Simulation summary

Task: estimate the r²SCAN+rVV10 result for rhombohedral HgAl₂Se₂ in No. 166.
Answer: mass density 5.27 g cm⁻³, energy above the convex hull of competing phases 69 meV per atom and cohesion energy 3.32 eV per atom

Task: estimate the r²SCAN+rVV10 result for tetragonal LiGa₃As₂Se₂ in No. 115.
Answer: formation enthalpy -0.73 eV per atom

Q: What does phonons alone in r²SCAN, at 300 K give for orthorhombic LiSc₅Zr₃N₉ in No. 42?
A: The electron mean free path λ at room temperature (r2SCAN, with any SOC correction) is 16.9 nm and the intrinsic (phonon-limited) resistivity ρ at room temperature is 19.86 micro-ohm cm.

Task: estimate the r2SCAN result for orthorhombic ZnAlNOF₆(0 1 0) surface in No. 62.
Answer: surface energy per unit area 0.51 J/m^2

Task: estimate the r2SCAN result for Sr2NbO4 in I4/mmm.
Answer: site magnetic moment (max.) 0.31 μB, magnetization 0.00 T, spin polarization ratio at the Fermi energy (absolute value) 0.00 % and energy of the lowest non-ferromagnetic order relative to the ferromagnetic state -7.6 meV per magnetic atom

Task: estimate the r²SCAN+rVV10 result for orthorhombic TlGeTe₂ in No. 55.
Answer: mass density 6.41 g cm⁻³, energy above the convex hull of competing phases 46 meV per atom and cohesion energy 3.01 eV per atom

Q: What does r2SCAN give for hexagonal AlSi₃C₃ in No. 193?
A: The formation enthalpy is 0.02 eV per atom.

Task: estimate the r2SCAN result for orthorhombic GdTiO₃ in No. 62.
Answer: shear modulus of elasticity 81 GPa and modulus of elasticity 213 GPa